First-principles data

LiAlO2 (P41212), (001) surface, 6.3 Å film | revPBE+D3(BJ) | ionization potential 6.27 eV
Y₂Si₃N₄O₃ melilite, (100) face, slab thickness = 11.4 Å | r2SCAN meta-GGA | ionization potential 4.71 eV